{"formula": "Al3 Cu2 Pt1", "sg": "P4/mmm, no. 123", "xc": "TPSS", "N(E) within ~0.2 eV of E_F [states/eV per atom]": 0.253}
{"formula": "LuCuSSe", "sg": "C2/m", "xc": "r²SCAN", "m_h* (harmonic average over directions) [m₀]": 0.401}
{"formula": "Nb2 S4 Se2 W1", "sg": "P3m1, no. 156", "xc": "r2SCAN+D3(BJ)", "average volume per atom [Å3/atom]": 20.3}
{"formula": "Mg1 Pt4 Sn2 Sr1", "sg": "R-3m, no. 166", "case": "+1% [0001] uniaxial strain", "xc": "LDA", "N(E) within ~0.2 eV of E_F [states/eV per atom]": 0.357}